Computed values

* BN (F$\bar{4}$3m), under biaxial strain of +1.6% in the (110) plane: r2SCAN meta-GGA density 3.396 g/cm³, mean distance to the nearest neighbour 1.569 Å, shortest distance from B to its first shell of neighbours 1.569 Å, longest distance from B to its first shell of neighbours 1.590 Å, strain normal to the (110) plane -0.325 % [expt.: unstrained BN (cubic, F-43m): density = 3.49 g/cm³ (polycrystal, compact pressed at 2440 C, no residual graphitic BN, water immersion)]
* Ru3WO8 (Immm): r2SCAN meta-GGA density 7.934 g/cm³, mean distance to the nearest neighbour 1.923 Å, lattice constant a 5.820 Å, lattice constant b 6.584 Å, lattice constant c 6.719 Å, mean distance from Ru to its 6 nearest neighbours 2.001 Å
* OsSi$_4$As$_4$ (P1): r2SCAN meta-GGA density 5.888 g/cm³, mean distance to the nearest neighbour 2.343 Å, lattice constant a 5.152 Å, lattice constant b 5.869 Å, lattice constant c 6.417 Å, mean distance from the As site to its 4 nearest neighbours 2.431 Å
* In$_4$NSb$_3$ (Amm2): r2SCAN meta-GGA density 5.926 g/cm³, mean distance to the nearest neighbour 2.503 Å, lattice constant a 4.325 Å, lattice constant b 8.801 Å, lattice constant c 12.34 Å, mean distance from the Sb site to its 4 nearest neighbours 2.826 Å
* ordered Ga$_{0.25}$Al$_{0.75}$P$_{0.5}$As$_{0.5}$ (Cmm2): r2SCAN meta-GGA density 3.478 g/cm³, mean distance to the nearest neighbour 2.399 Å, lattice constant a 7.880 Å, lattice constant b 7.880 Å, lattice constant c 5.575 Å, mean distance from P to its 4 nearest neighbours 2.387 Å
* Cd3Cu (P4/mmm): r2SCAN meta-GGA density 8.913 g/cm³, mean distance to the nearest neighbour 2.833 Å, lattice constant a 3.072 Å, lattice constant c 7.910 Å, mean distance from the Cd site to its 12 nearest neighbours 3.031 Å
* ordered Al$_{0.5}$Ga$_{0.5}$N (P3m1), superlattice period 3 + 3: r2SCAN meta-GGA density 4.754 g/cm³, mean distance to the nearest neighbour 1.909 Å, lattice constant a 3.145 Å, lattice constant c 15.26 Å, mean distance from Al to its 4 nearest neighbours 1.903 Å, mean distance from Ga to its 4 nearest neighbours 1.937 Å
* TaV$_5$Sn$_6$ (Immm): r2SCAN meta-GGA density 7.808 g/cm³, mean distance to the nearest neighbour 2.745 Å, lattice constant a 5.522 Å, lattice constant b 9.320 Å, lattice constant c 9.487 Å, mean distance from V to its 10 nearest neighbours 2.773 Å
* ordered Mg$_{0.25}$Cd$_{0.75}$S$_{0.5}$Te$_{0.5}$ (Pm): r2SCAN meta-GGA density 4.798 g/cm³, mean distance to the nearest neighbour 2.583 Å, lattice constant a 7.114 Å, lattice constant b 4.366 Å, lattice constant c 7.587 Å, β of the conventional cell 90.19 °
* LiZrNO (Pmmn): DFT (PBEsol) density 4.941 g/cm³, mean distance to the nearest neighbour 2.142 Å, lattice constant a 3.200 Å, lattice constant b 4.302 Å, lattice constant c 6.258 Å, mean distance from the Zr site to its 6 nearest neighbours 2.167 Å
* W$_2$Rh$_3$Zn (P4/mmm): r2SCAN meta-GGA density 14.45 g/cm³, mean distance to the nearest neighbour 2.671 Å, lattice constant a 2.781 Å, lattice constant c 11.02 Å, mean distance from the Rh site to its 12 nearest neighbours 2.721 Å
* MgB$_2$O$_4$ (C2/c): r2SCAN meta-GGA density 3.333 g/cm³, mean distance to the nearest neighbour 1.549 Å, lattice constant b 5.597 Å, lattice constant c 4.439 Å, β of the conventional cell 108.1 °, mean distance from the Mg site to its 4 nearest neighbours 2.046 Å
* AuSbS$_3$ (Cmc2$_1$): rVV10 density 5.501 g/cm³, mean distance to the nearest neighbour 2.449 Å, lattice constant a 3.638 Å, lattice constant b 19.39 Å, lattice constant c 7.103 Å, mean distance from the Au site to its 5 nearest neighbours 2.620 Å
* NaN$_3$ (I4/mcm): r2SCAN meta-GGA density 2.170 g/cm³, mean distance to the nearest neighbour 1.546 Å, lattice constant a 5.680 Å, lattice constant c 6.167 Å, mean distance from the Na site to its 8 nearest neighbours 2.666 Å [expt.: NaN3 (hexagonal, R-3m): density = 1.853 g/cm³]
* In$_2$ScAsS$_3$ (Cm): r2SCAN meta-GGA (remark: doubtful: two programs disagree under PBEsol) density 3.684 g/cm³, lattice constant a 14.07 Å
* Sn$_2$PbGeSe$_2$Te$_2$ (Pm): r2SCAN+rVV10 density 6.603 g/cm³, mean distance to the nearest neighbour 2.759 Å, lattice constant a 4.673 Å, lattice constant b 4.247 Å, lattice constant c 11.79 Å, β of the conventional cell 90.34 °